Relaxed structures from a DFT study of a vacancy of O at the 180° domain wall on (010) in polar orthorhombic (Pca21) HfO2

They can include metastable forms and reference structures, such as a clean host or a free molecule. Learned potentials proposed many of the starting structures, and made any amorphous part.

The defect with the wall at one place (Hf72O143), relaxed in r2SCAN+rVV10:
215
Lattice="5.0761 5.1789 0 -5.0761 5.1789 0 -0.0003 0.0001 44.8924" pbc="T T T"
O -1.313 1.526 0.005
O 1.226 3.75 0.006
O -1.312 4.02 0.008
O 3.764 4.02 0.008
O -3.852 6.244 0.007
O 1.224 6.245 0.007
O -1.313 6.705 0.006
O 1.226 8.929 0.006
Hf 0.03 2.506 1.206
Hf -2.508 5.267 1.207
Hf 2.569 5.267 1.207
Hf 0.03 7.685 1.207
O 1.775 1.877 2.212
O -0.763 5.898 2.212
O 4.313 5.898 2.212
O 1.775 7.056 2.212
O -0.854 3.343 2.811
O -3.393 4.432 2.811
O 1.684 4.432 2.811
O -0.854 8.522 2.811
Hf -2.594 2.745 3.857
Hf 2.482 2.745 3.857
Hf -0.056 5.03 3.857
Hf -0.056 10.209 3.857
O -1.309 1.39 4.818
O -3.847 6.386 4.818
O 1.229 6.386 4.819
O -1.309 6.569 4.819
O 1.231 3.807 5.213
O -1.307 3.969 5.213
O 3.769 3.968 5.213
O 1.231 8.986 5.213
Hf -0.04 2.429 6.173
Hf -2.578 5.347 6.173
Hf 2.498 5.347 6.173
Hf -0.04 7.608 6.173
O 1.805 1.916 7.142
O -0.733 5.86 7.142
O 4.343 5.86 7.142
O 1.805 7.095 7.142
O -0.74 3.273 7.868
O -3.278 4.504 7.867
O 1.799 4.505 7.868
O -0.74 8.451 7.868
Hf -2.585 2.763 8.839
Hf 2.491 2.763 8.839
Hf -0.047 5.015 8.839
Hf -0.047 10.193 8.839
O -1.313 1.369 9.778
O -3.851 6.409 9.778
O 1.225 6.41 9.779
O -1.313 6.548 9.779
O 1.226 3.821 10.204
O -1.313 3.958 10.203
O 3.764 3.957 10.204
O 1.226 9 10.204
Hf -0.045 2.424 11.141
Hf -2.583 5.355 11.141
Hf 2.494 5.354 11.142
Hf -0.045 7.604 11.142
O 1.809 1.921 12.108
O -0.73 5.859 12.109
O 4.349 5.856 12.107
O 1.81 7.101 12.107
O -0.729 3.27 12.842
O -3.268 4.512 12.845
O 1.811 4.512 12.845
O -0.725 8.447 12.847
Hf -2.583 2.768 13.807
Hf 2.495 2.765 13.809
Hf -0.043 5.014 13.81
Hf -0.043 10.194 13.81
O -1.31 1.369 14.74
O 1.226 6.414 14.746
O -3.846 6.411 14.753
O -1.313 6.548 14.752
O 1.227 3.817 15.173
O -1.312 3.96 15.168
O 3.766 3.958 15.175
O 1.23 9.006 15.18
Hf -0.052 2.42 16.107
Hf -2.579 5.352 16.115
Hf 2.496 5.358 16.109
Hf -0.04 7.609 16.111
O 1.771 1.902 17.11
O -0.737 5.871 17.082
O 4.341 5.859 17.081
O 1.812 7.111 17.074
O -0.749 3.28 17.789
O -3.238 4.54 17.843
O 1.797 4.517 17.793
O -0.693 8.451 17.821
Hf 2.523 2.779 18.749
Hf -2.573 2.759 18.776
Hf -0.055 5.001 18.77
Hf -0.014 10.228 18.799
O -1.255 1.376 19.71
O 1.225 6.378 19.728
O -1.372 6.541 19.725
O 1.23 3.737 20.09
O -1.307 3.965 20.129
O 3.773 3.987 20.128
O 1.225 8.968 20.125
Hf -0.041 2.418 21.084
Hf -2.642 5.316 21.063
Hf 2.481 5.323 21.09
Hf -0.08 7.598 21.081
O 1.701 1.835 22.089
O -0.854 5.923 22.117
O 1.676 7.018 22.117
O 4.184 5.933 22.153
O -0.752 3.28 22.747
O 1.754 4.444 22.705
O -3.31 4.459 22.734
O -0.774 8.478 22.72
Hf -2.512 2.664 23.726
Hf 2.556 2.662 23.727
Hf 0.011 5.083 23.72
Hf 0.02 10.257 23.73
O 1.22 3.649 24.927
O -1.326 4.109 24.932
O 3.749 4.101 24.923
O -3.858 6.335 24.913
O 1.216 6.327 24.919
O -1.323 6.601 24.926
O 1.217 8.821 24.934
O -1.326 1.419 24.951
Hf -0.127 2.675 26.129
Hf -2.669 5.088 26.13
Hf 2.413 5.091 26.126
Hf -0.128 7.844 26.129
O -1.868 3.306 27.14
O 3.208 3.303 27.134
O 0.668 4.461 27.133
O 0.664 9.639 27.132
O 0.762 1.834 27.728
O -1.776 5.928 27.729
O 3.294 5.924 27.738
O 0.762 7.015 27.731
Hf -0.04 0.149 28.779
Hf -0.038 5.328 28.779
Hf -2.576 7.613 28.778
Hf 2.501 7.612 28.781
O 1.216 3.789 29.74
O -1.322 3.974 29.742
O 3.754 3.972 29.742
O 1.215 8.969 29.74
O -1.323 1.373 30.137
O -3.863 6.39 30.133
O 1.213 6.389 30.135
O -1.324 6.552 30.133
Hf -0.052 2.751 31.096
Hf -2.591 5.013 31.095
Hf 2.486 5.012 31.096
Hf -0.053 7.929 31.095
O -1.895 3.265 32.065
O 3.181 3.265 32.065
O 0.644 4.498 32.065
O 0.643 9.677 32.065
O 0.651 1.908 32.789
O -1.887 5.856 32.789
O 3.188 5.855 32.79
O 0.65 7.087 32.79
Hf -0.042 0.166 33.761
Hf -0.043 5.345 33.761
Hf -2.581 7.598 33.761
Hf 2.495 7.598 33.761
O 1.225 3.812 34.703
O -1.314 3.953 34.703
O 3.763 3.952 34.703
O 1.225 8.991 34.703
O -1.314 1.363 35.124
O -3.852 6.401 35.124
O 1.224 6.401 35.125
O -1.314 6.542 35.124
Hf -0.041 2.756 36.065
Hf -2.58 5.009 36.066
Hf 2.497 5.009 36.065
Hf -0.041 7.935 36.065
O -1.885 3.268 37.038
O 3.191 3.268 37.038
O 0.653 4.498 37.038
O 0.653 9.677 37.038
O 0.646 1.91 37.762
O -1.892 5.855 37.762
O 3.184 5.855 37.762
O 0.646 7.089 37.762
Hf -0.048 0.163 38.73
Hf -0.048 5.342 38.73
Hf -2.586 7.603 38.731
Hf 2.49 7.603 38.731
O 1.22 3.802 39.693
O -1.319 3.964 39.692
O 3.758 3.964 39.693
O 1.22 8.981 39.692
O -1.318 1.386 40.086
O -3.856 6.38 40.086
O 1.22 6.38 40.086
O -1.318 6.565 40.086
Hf -0.032 2.741 41.047
Hf -2.57 5.026 41.047
Hf 2.507 5.026 41.047
Hf -0.032 7.92 41.046
O -1.769 3.34 42.095
O -4.307 4.427 42.096
O 0.769 4.427 42.096
O -1.769 8.52 42.096
O 0.676 1.872 42.692
O -1.862 5.895 42.693
O 3.214 5.895 42.692
O 0.676 7.051 42.692
Hf 2.419 2.504 43.697
Hf -0.118 5.265 43.697
Hf 4.958 5.265 43.697
Hf 2.419 7.683 43.696

The defect with the wall at one place (Hf72O143), relaxed in r2SCAN+rVV10:
215
Lattice="5.0761 5.1789 0 -5.0761 5.1789 0 -0.0003 0.0001 44.8924" pbc="T T T"
O -1.312 1.526 0.005
O 1.226 3.75 0.006
O -1.311 4.021 0.008
O 3.765 4.021 0.008
O -3.851 6.244 0.006
O 1.225 6.245 0.006
O -1.312 6.705 0.005
O 1.226 8.929 0.006
Hf 0.03 2.506 1.207
Hf -2.507 5.267 1.207
Hf 2.569 5.267 1.207
Hf 0.03 7.685 1.207
O 1.775 1.877 2.212
O -0.763 5.898 2.212
O 4.313 5.898 2.212
O 1.775 7.056 2.212
O -0.854 3.343 2.811
O -3.393 4.432 2.811
O 1.683 4.432 2.811
O -0.855 8.522 2.811
Hf -2.595 2.745 3.857
Hf 2.482 2.745 3.857
Hf -0.056 5.03 3.858
Hf -0.056 10.209 3.858
O -1.309 1.39 4.819
O -3.847 6.386 4.819
O 1.229 6.386 4.819
O -1.309 6.569 4.819
O 1.23 3.808 5.213
O -1.308 3.969 5.213
O 3.768 3.969 5.213
O 1.23 8.987 5.213
Hf -0.04 2.43 6.174
Hf -2.578 5.348 6.173
Hf 2.498 5.348 6.173
Hf -0.04 7.609 6.174
O 1.804 1.917 7.142
O -0.734 5.861 7.143
O 4.342 5.861 7.142
O 1.804 7.096 7.142
O -0.741 3.274 7.868
O -3.279 4.505 7.868
O 1.798 4.505 7.868
O -0.741 8.452 7.868
Hf -2.586 2.764 8.839
Hf 2.49 2.764 8.839
Hf -0.048 5.016 8.839
Hf -0.048 10.194 8.839
O -1.314 1.37 9.778
O -3.852 6.41 9.778
O 1.224 6.41 9.779
O -1.314 6.549 9.78
O 1.225 3.822 10.204
O -1.314 3.959 10.203
O 3.762 3.958 10.204
O 1.224 9.001 10.204
Hf -0.046 2.425 11.142
Hf -2.584 5.356 11.142
Hf 2.492 5.355 11.142
Hf -0.046 7.605 11.143
O 1.808 1.923 12.108
O -0.731 5.859 12.109
O 4.348 5.857 12.107
O 1.81 7.103 12.107
O -0.731 3.271 12.842
O -3.269 4.513 12.845
O 1.809 4.513 12.845
O -0.727 8.448 12.847
Hf -2.585 2.77 13.808
Hf 2.493 2.767 13.81
Hf -0.045 5.016 13.811
Hf -0.045 10.195 13.811
O -1.312 1.369 14.739
O 1.224 6.416 14.746
O -3.848 6.414 14.752
O -1.315 6.549 14.751
O 1.226 3.82 15.175
O -1.314 3.959 15.169
O 3.764 3.957 15.177
O 1.228 9.009 15.181
Hf -0.053 2.42 16.107
Hf -2.579 5.355 16.114
Hf 2.495 5.36 16.11
Hf -0.041 7.609 16.112
O 1.777 1.907 17.106
O -0.73 5.866 17.075
O 4.35 5.854 17.073
O 1.82 7.117 17.068
O -0.748 3.277 17.794
O -3.24 4.544 17.846
O 1.798 4.521 17.798
O -0.695 8.447 17.827
Hf -2.582 2.767 18.778
Hf 2.507 2.783 18.759
Hf -0.064 5 18.773
Hf -0.022 10.221 18.797
O -1.264 1.367 19.69
O 1.218 6.396 19.705
O -1.378 6.53 19.704
O 1.22 3.769 20.103
O -1.316 3.945 20.136
O 3.763 3.965 20.137
O 1.216 8.997 20.135
Hf -0.037 2.402 21.071
Hf -2.632 5.333 21.056
Hf 2.487 5.343 21.076
Hf -0.071 7.586 21.069
O 1.801 1.902 22.007
O -0.735 5.855 22.03
O 1.792 7.091 22.03
O 4.302 5.857 22.057
O 1.786 4.486 22.747
O -0.732 3.249 22.78
O -3.287 4.498 22.776
O -0.748 8.439 22.761
Hf -2.587 2.749 23.73
Hf 2.483 2.743 23.727
Hf -0.059 5.007 23.724
Hf -0.055 10.182 23.736
O -1.322 1.367 24.701
O -3.859 6.39 24.683
O 1.218 6.386 24.686
O -1.323 6.546 24.687
O 1.218 3.788 25.08
O -1.324 3.97 25.09
O 3.749 3.962 25.082
O 1.214 8.965 25.093
Hf -0.068 2.433 26.045
Hf -2.609 5.325 26.045
Hf 2.468 5.325 26.044
Hf -0.069 7.605 26.044
O 1.673 1.833 27.09
O -0.867 5.921 27.092
O 4.211 5.922 27.094
O 1.67 7.009 27.094
O -0.771 3.297 27.694
O -3.307 4.457 27.694
O 1.765 4.455 27.69
O -0.771 8.477 27.69
Hf -2.517 2.668 28.695
Hf 2.56 2.669 28.694
Hf 0.022 5.087 28.695
Hf 0.023 10.266 28.695
O -1.321 1.424 29.899
O 1.219 3.648 29.898
O -1.32 4.109 29.897
O 3.756 4.108 29.896
O -3.858 6.333 29.896
O 1.218 6.332 29.896
O -1.32 6.604 29.897
O 1.219 8.826 29.898
Hf -0.124 2.67 31.098
Hf -2.662 5.089 31.098
Hf 2.415 5.089 31.098
Hf -0.125 7.848 31.098
O -1.866 3.303 32.105
O 3.21 3.303 32.104
O 0.672 4.458 32.104
O 0.672 9.637 32.104
O 0.765 1.834 32.7
O -1.773 5.927 32.7
O 3.302 5.927 32.7
O 0.765 7.013 32.7
Hf -0.035 0.148 33.748
Hf -0.035 5.327 33.748
Hf -2.573 7.613 33.748
Hf 2.503 7.613 33.748
O 1.218 3.788 34.712
O -1.32 3.974 34.712
O 3.756 3.974 34.712
O 1.218 8.967 34.712
O -1.321 1.375 35.103
O -3.859 6.387 35.103
O 1.217 6.387 35.103
O -1.321 6.554 35.103
Hf -0.049 2.749 36.066
Hf -2.587 5.014 36.066
Hf 2.49 5.014 36.066
Hf -0.049 7.928 36.066
O -1.882 3.271 37.042
O 3.194 3.271 37.042
O 0.656 4.492 37.042
O 0.656 9.671 37.042
O 0.657 1.903 37.754
O -1.882 5.861 37.754
O 3.195 5.861 37.754
O 0.657 7.082 37.754
Hf -0.047 0.16 38.729
Hf -0.047 5.339 38.729
Hf -2.586 7.604 38.729
Hf 2.491 7.604 38.729
O 1.219 3.799 39.693
O -1.319 3.966 39.693
O 3.757 3.966 39.693
O 1.219 8.978 39.693
O -1.318 1.387 40.084
O -3.856 6.378 40.084
O 1.22 6.378 40.084
O -1.318 6.566 40.084
Hf -0.032 2.739 41.047
Hf -2.57 5.027 41.047
Hf 2.506 5.027 41.047
Hf -0.032 7.918 41.047
O -1.768 3.341 42.096
O -4.306 4.425 42.096
O 0.77 4.425 42.096
O -1.767 8.52 42.096
O 0.679 1.871 42.691
O -1.86 5.895 42.691
O 3.216 5.896 42.691
O 0.679 7.05 42.691
Hf 2.42 2.504 43.697
Hf -0.117 5.265 43.697
Hf 4.959 5.264 43.697
Hf 2.42 7.683 43.696
